Within Eliashberg theory (on r2SCAN's linear response, with PBEsol's spin-orbit correction), Rh4GeSb3 (Pm) is found to have a r2SCAN λ⟨ω²⟩ with spin-orbit correction where applied of 115 meV² and an ω_log (r2SCAN, with any SOC correction) of 13.2 meV.

Within r2SCAN meta-GGA, CuGePSe (R3m) is found to have a r2SCAN λ⟨ω²⟩ with spin-orbit correction where applied of 91 meV² and an ω_log (r2SCAN, with any SOC correction) of 15.6 meV.

Within r2SCAN meta-GGA, Ca3Ag3SiP2 (P-62m) is found to have a r2SCAN λ⟨ω²⟩ with spin-orbit correction where applied of 86 meV² and an ω_log of 13.6 meV.

Within Eliashberg theory (on r2SCAN's linear response, with PBEsol's spin-orbit correction), CuPt7 (#225) is found to have a r2SCAN λ⟨ω²⟩ with spin-orbit correction where applied of 82 meV² and an ω_log of 11.5 meV.

BiSc2O (#129) was studied in Eliashberg theory (on r2SCAN's linear response, with PBEsol's spin-orbit correction), where its r2SCAN λ⟨ω²⟩ with spin-orbit correction where applied equals 273 meV² and its ω_log equals 17.8 meV.

Ti5Ge3 (#193) was studied in r2SCAN meta-GGA, where its r2SCAN λ⟨ω²⟩ with spin-orbit correction where applied equals 164 meV² and its ω_log (r2SCAN, with any SOC correction) equals 21.6 meV.

Within r2SCAN meta-GGA, Ni4Si (I4/m) is found to have a r2SCAN λ⟨ω²⟩ with spin-orbit correction where applied of 110 meV² and an ω_log (r2SCAN, with any SOC correction) of 22.0 meV.

Within r2SCAN meta-GGA, rock-salt YAs (Fm-3m) is found to have a r2SCAN λ⟨ω²⟩ with spin-orbit correction where applied of 41 meV² and an ω_log of 19.3 meV.

Sc3TiN4 (Cmmm) was studied in r2SCAN meta-GGA, where its r2SCAN λ⟨ω²⟩ with spin-orbit correction where applied equals 758 meV² and its ω_log (r2SCAN, with any SOC correction) equals 42.2 meV.

Y4HfN4 (I4/m) was studied in Eliashberg theory (on r2SCAN's linear response, with PBEsol's spin-orbit correction), where its r2SCAN λ⟨ω²⟩ with spin-orbit correction where applied equals 626 meV² and its ω_log equals 27.2 meV.

Within r2SCAN meta-GGA, CaCo2Si3 (Cmcm) is found to have a r2SCAN λ⟨ω²⟩ with spin-orbit correction where applied of 197 meV² and an ω_log (r2SCAN, with any SOC correction) of 25.7 meV.

Within r2SCAN meta-GGA, Zn4Y3Si4 (#71) is found to have a r2SCAN λ⟨ω²⟩ with spin-orbit correction where applied of 168 meV², an ω_log (r2SCAN, with any SOC correction) of 18.3 meV and a μ₀H_c(0 K) of 0 mT.

Within r2SCAN meta-GGA, In4As3Se (#121) is found to have a r2SCAN λ⟨ω²⟩ with spin-orbit correction where applied of 64 meV² and an ω_log (r2SCAN, with any SOC correction) of 8.4 meV.

BaRhIn4 (Pmma) was studied in r2SCAN meta-GGA, where its r2SCAN λ⟨ω²⟩ with spin-orbit correction where applied equals 37 meV² and its ω_log (r2SCAN, with any SOC correction) equals 9.6 meV.

Within Eliashberg theory (on r2SCAN's linear response, with PBEsol's spin-orbit correction), Ba3Pd6Tl5 (Immm) is found to have a r2SCAN λ⟨ω²⟩ with spin-orbit correction where applied of 35 meV² and an ω_log (r2SCAN, with any SOC correction) of 6.5 meV.

Al3Zr2 (#43) was studied in r2SCAN meta-GGA, where its r2SCAN λ⟨ω²⟩ with spin-orbit correction where applied equals 186 meV² and its ω_log equals 19.4 meV.

AlV3C2 (#194) was studied in r2SCAN meta-GGA, where its r2SCAN λ⟨ω²⟩ with spin-orbit correction where applied equals 735 meV², its ω_log (r2SCAN, with any SOC correction) equals 41.6 meV and its depairing critical current density in the clean limit equals 0.00 MA/cm².

Within r2SCAN meta-GGA, Sc3ZrN3 (I-43m) is found to have a r2SCAN λ⟨ω²⟩ with spin-orbit correction where applied of 425 meV² and an ω_log of 30.4 meV.

Within Eliashberg theory (on r2SCAN's linear response, with PBEsol's spin-orbit correction), Ta3C (#166) is found to have a r2SCAN λ⟨ω²⟩ with spin-orbit correction where applied of 210 meV² and an ω_log (r2SCAN, with any SOC correction) of 9.6 meV.

In3Au3Sr (#59) was studied in Eliashberg theory (on r2SCAN's linear response, with PBEsol's spin-orbit correction), where its r2SCAN λ⟨ω²⟩ with spin-orbit correction where applied equals 42 meV² and its ω_log (r2SCAN, with any SOC correction) equals 7.5 meV.

Within r2SCAN meta-GGA, ZnSrBa (#129) is found to have a r2SCAN λ⟨ω²⟩ with spin-orbit correction where applied of 32 meV² and an ω_log (r2SCAN, with any SOC correction) of 8.0 meV.

Within r2SCAN meta-GGA, Al2Ni (#139) is found to have a r2SCAN λ⟨ω²⟩ with spin-orbit correction where applied of 240 meV² and an ω_log of 24.4 meV.

Within r2SCAN meta-GGA, Nb2Zr2C3 (#12) is found to have a r2SCAN λ⟨ω²⟩ with spin-orbit correction where applied of 633 meV², an ω_log (r2SCAN, with any SOC correction) of 33.3 meV and a depairing critical current density in the clean limit of 0.00 MA/cm².

Within r2SCAN meta-GGA, TiCuAl2 (P4/mmm) is found to have a r2SCAN λ⟨ω²⟩ with spin-orbit correction where applied of 148 meV² and an ω_log of 23.2 meV.